DFT results

[DFT (r2SCAN)] Gadox (Gd2O2S), (10-11) facet, 5.9 Å film: surface energy = 1.68 J/m²
[DFT-PBEsol] ZrHfCN(100) (I-4m2), 9.2 Å film: mean density of states in a window of roughly ±0.2 eV centred on EF = 0.178 states/eV per atom